Simulation summary

We ran r2SCAN-D4/SMD//B3LYP-D4 with no outer waters on the aqueous conversion of [Cu(NO3)2(H2O)4] (octahedral, doublet, ligand bound by 2 O) to [Cu(NO3)2(H2O)3] (square pyramidal, doublet, ligand bound by 2 O) (balanced by liquid water; ligand, in any protonation state: nitrate) (remark: not checked against measurements) and found that its standard Gibbs free energy change at 25 °C is -7.6 kJ/mol.